crystal & functional & remark & result & experiment \\
\hline
TiN(001) bonded to NaCl(001) (rock salt structure) & r²SCAN+rVV10 & this method failed a lab check: a work of adhesion's change between two substrates & work of separation 0.340 J m⁻²; W$_{adh}$ (upper limit 2 × metal surface energy) 0.337 J m⁻²; equilibrium contact angle 144 deg & - \\
Pm-3m Rb3AuO(110) on C2/c BiO2(100) & r²SCAN+rVV10 & - & work of separation 1.39 J m⁻²; minimum interfacial distance 2.03 Å; interface dipole -2.62 eV & - \\
Bi$_2$S$_3$(100) (Pnma)/Cu$_2$CdSnTe$_4$(101) (I-42m) & r²SCAN+rVV10 & - & work of separation 0.348 J m⁻²; minimum interfacial distance 2.48 Å; interface dipole -0.721 eV & - \\
Pa-3 PdSb2(100) on Fm-3m ThGe(100) & r²SCAN+rVV10 & - & work of separation 1.38 J m⁻²; minimum interfacial distance 2.56 Å; ΔΦ (PdSb$_2$ relative to ThGe) 0.756 eV & - \\
Pb(111) bonded to MgO(001) (rock salt structure) & r²SCAN+rVV10 & this method failed a lab check: a work of adhesion's change between two substrates & work of separation 0.440 J m⁻²; W$_{adh}$ (upper limit 2 × metal surface energy) 0.444 J m⁻²; equilibrium contact angle 92.6 deg & Pb on MgO: work of adhesion = 0.57 J/m² ((100) face, solid metal particles, ultrahigh vacuum, adsorption calorimetry) \\
I-42d MgSiAs2(001) on P42/nmc HfO2(001) & r²SCAN+rVV10 & - & work of separation 1.19 J m⁻²; minimum interfacial distance 1.71 Å; interface dipole 0.490 eV & - \\
InP(110) (F-43m)/Ge(110) (Fd-3m), lattice match 3 & r²SCAN+rVV10 & - & work of separation 1.55 J m⁻²; minimum interfacial distance 2.37 Å; interface dipole -0.00339 eV & - \\
Fm-3m Pt(111) on Pbam Ti9Se2(010) & r²SCAN+rVV10 & - & work of separation 3.97 J m⁻²; minimum interfacial distance 2.46 Å; ΔΦ (Pt relative to Ti$_9$Se$_2$) 1.72 eV & - \\